Computed values

Formula, Symmetry, Functional, Density of states within about 0.4 eV of the Fermi energy [states/eV per atom], VRH shear modulus G [GPa], Isotropic Young's modulus in the Voigt–Reuss–Hill (VRH) scheme [GPa], Highest zone-center phonon frequency of the computed cell [1/cm], "E_mix (ref. PdNi2Zn3 and PdNi2Cd3, both P4/mmm) [meV per atom]", ν (Hill average)
Pd2Ni4ZnCd5, I4/mmm, PBEsol, 0.419, 42.51, 115.9, 232.6, 10.79, 0.363